Computed values

ωB97X-D3(BJ) run on exchange reaction HfH₂I₂(g) + AlH₃(g) → HfH₃I(g) + AlH₂I(g) finished: newly formed Hf–H bond distance in product 1 = 1.84 Å, Mayer's bond order for the new hafnium-hydrogen bond in the first-listed product = 0.97, Hf Hirshfeld charge (first product) = 0.66 e, new Al–I bond length in the second product = 2.45 Å, Mayer bond order between the newly bonded Al and I atoms in the second product = 1.20, Hirshfeld partial charge q(Al) in the second product = 0.46 e